trigonal W2C (P-31m), Re impurity, rich limits set by the pure elements or spontaneous vacancies, ignoring other compounds by PBEsol on r²SCAN geometries (remark: the same calculation in r2SCAN missed its lab check) => equilibrium Ea for W-vacancy-assisted diffusion from the ground-state site, W-rich 4.42 eV, equilibrium activation energy for diffusion by the W vacancy mechanism, relative to its most stable site (C-rich limit) 4.32 eV